DFT results

crystal  space group  functional  result
cubic NbMo₃Re₄  #229  r2SCAN meta-GGA  density 15.11 g/cm³; cohesive energy 6.71 eV/atom; states at Fermi level 0.80 per eV per atom
Hg2SnF6  P-1  rev-vdW-DF2  density 6.92 g/cm³; energy above competing phases -65 meV/atom
orthorhombic Mg₄CdIn  #38  r2SCAN meta-GGA  density 4.10 g/cm³; cohesive energy 1.81 eV/atom; states at Fermi level 0.377 per eV per atom
hexagonal Os₂Ir₇C  #187  r2SCAN meta-GGA  formation energy 0.16 eV per atom